At the r2SCAN level, the (112) surface of Hg2In4Sn3 (space group I4/mmm) (remark: perhaps lowered by a distortion) shows a surface energy of 0.2 J m-2.
At the r2SCAN level, the (001) surface of ε-Cu₃Sb shows a surface energy of 0.3 J m-2.